Simulation summary

Within TM, the (10-10) surface plane of Cr-Ir compound CrIr2 (space group P-62m, No. 189) (6.2 Å thick) (remark: doubtful) is found to have a work function Φ of 5.03 eV.
The (110) surface plane of Pd-Ag compound Pd5Ag2 (space group C2/c, No. 15) (9.0 Å thick) was studied in r²SCAN, where its average nearest-neighbor distance ⟨dNN⟩ equals 2.713 Å, its z_max − z_min of the slab's atomic positions equals 8.262 Å and its shortest nearest-neighbor distance equals 2.636 Å.
HfZrSbAs (space group P-3m1, No. 164) was studied in GGA-PBEsol, where its ΔEf equals -0.95 eV atom⁻¹.
Within r2SCAN+D3(BJ), HfPt4S2Se8 (space group P-3m1, No. 164) is found to have a lattice parameter a of 3.688 Å and a unit-cell parameter c of 27.39 Å.
The (010) surface plane of calcium lead sulfide (CaPb4S5) (space group Immm, No. 71) (8.8 Å thick) was studied in r²SCAN, where its valence band maximum below the vacuum level equals 4.52 eV.
A neutral Hf-on-Rh antisite in Hf3Rh2CuGaAl2 (space group Cm) (27-atom cell, from the pure elements) was studied in r2SCAN+SOC (remark: doubtful: it includes the strain energy of another functional's geometry), where its defect formation enthalpy ΔHf equals 4.07 eV.
A neutral Cu-on-Se antisite in MoCu3Se4 (space group P-43m) (32-atom cell, from the pure elements) was studied in vdW-DF3-opt1 (remark: doubtful: it includes the strain energy of another functional's geometry), where its defect formation enthalpy ΔHf equals 2.78 eV.
Within r²SCAN, P substituting for O (site 3 of 5) in B-type Sc2O3 (space group C2/m) (1 in 27) is found to have a net μ_spin per cell of 1 Bohr magnetons and a largest single-site spin moment (m_max) of 0.417 Bohr magnetons.
Within r²SCAN, the (001) surface plane of V-Rh-Pd compound V2RhPd2 (space group I4/mmm, No. 139) (9.4 Å thick) is found to have a specific surface energy of 1.32 J/m^2.
Within HSE, IrRh3 (space group Pmmm) is found to have a calculated bandgap energy of 0.00 eV.
The (11-20) surface of KYO2 (space group P63/mmc) (3.4 Å film) was studied in TM, where its valence band maximum below the vacuum level equals 3.92 eV.
Within HSE, the neutral point defect Vac_Sb in cesium tin antimonide (CsSnSb) (space group C2/m, No. 12) (36-atom supercell, referenced to the pure elements) (remark: doubtful: it includes the strain energy of another functional's geometry) is found to have a defect formation enthalpy ΔHf of 0.94 eV.
The neutral point defect Rh_Mg in Mg-Zr-Rh-Al compound MgZrRhAl (space group F-43m, No. 216) (supercell of 32 atoms) was studied in r²SCAN, where its average outward displacement of the defect's nearest neighbors equals -0.060 Å and its maximum host-atom displacement Δr_max equals 0.065 Å.
Within HSE, the neutral point defect N_i in strontium gallium oxide (Sr3GaO) (space group Pm-3m, No. 221) (supercell of 40 atoms) is found to have a N(E) within ~0.4 eV of EF of 0.523 states/eV per atom.
Al5P2AsSb2 (space group Imm2, No. 44) was studied in MN12-SX, where its calculated bandgap energy equals 1.38 eV.
Ta2Al3 (space group Fdd2) was studied in HSE (remark: doubtful: it includes the strain energy of another functional's geometry), where its ΔEf equals -0.27 eV atom⁻¹. Measurements on Ta2Al3 (phase not stated) find a formation enthalpy of -0.196 eV/atom (298 K, Knudsen effusion mass spectrometry).
The (110) surface of InGaAsSb (space group P4mm) (13.4 Å film) was studied in r²SCAN, where its average nearest-neighbor distance ⟨dNN⟩ equals 2.624 Å, its z_max − z_min of the slab's atomic positions equals 11.67 Å and its shortest nearest-neighbor distance equals 2.570 Å.
Within r²SCAN, Ti substituting for In in Nb3In (space group Pm-3n) (1 in 8) is found to have a N(E) within ~0.4 eV of EF of 1.154 states/eV per atom.
The point defect Mg_In in InAl4AsSb4 (space group R3m, No. 160) (sublattice concentration 1/4) was studied in HSE (remark: doubtful: it includes the strain energy of another functional's geometry), where its ΔE_sub equals 0.12 eV.
Within EV93, the neutral point defect Vac_Te in a sheet of WSTe (supercell of 48 atoms) (remark: doubtful) is found to have a valence band maximum below the vacuum level of 5.37 eV.
Within r2SCAN+D3(BJ)-ATM, Ga7AlTe3Se5 (space group P3m1, No. 156) is found to have a ΔEf of -0.57 eV atom⁻¹.
The point defect Hf_Zn in chalcopyrite-type zinc tin antimonide (sublattice concentration 1/8) was studied in r²SCAN, where its ΔE_sub equals 1.50 eV.
The (100) surface plane of Ru-Ir-Cu compound RuIrCu (space group P4/nmm, No. 129) (10.7 Å thick) was studied in HSE, where its N(E) within ~0.2 eV of EF equals 0.673 states/eV per atom.
A (100) film of Au3InGaSb (about 8 Å thick (on the ordered crystal's own axes), with Cd for the outermost In) was studied in r²SCAN, where its work function Φ equals 4.28 eV.